{"formula": "amorphous SiO2 surface with an OH density of 4.1 nm⁻²", "case": "reaction O-H* + Hf(MeCp)2Me(OMe) → O-Hf(MeCp)2(OMe)* + CH4 (Hf(MeCp)2Me(OMe) = methoxo(methyl)bis(methylcyclopentadienyl)hafnium) at a full inhibitor layer of acetic acid (bound by AcOH + OH* → C2H3O2* + H2O; 3.4 per nm²), less one molecule per cell,, supercell area of 1.45 nm²", "xc": "r2SCAN+rVV10", "remark": "one patch of a glass that a learned potential made; the slab has a lower form", "reacting H···C separation at the transition state [Å]": 1.34, "reacting Hf···O separation at the transition state [Å]": 3.15, "reacting O···H separation at the transition state [Å]": 1.29, "reacting Hf···C separation at the transition state [Å]": 2.39}